formula	system	functional	remark	⁷¹Ga quadrupolar coupling constant C_Q [MHz]
a-InGaZnO₄	Ga atom (bonded to 4 O; 3.89 Å from the defect) at interstitial H (charge +1; as a hydroxyl; nearest metals Zn at 2.3 Å, Zn at 2.3 Å, Zn at 2.5 Å, In at 2.6 Å and Ga at 2.9 Å)	HSE06 on r²SCAN geometries	such values missed their lab check; a learned potential made the glass	15.1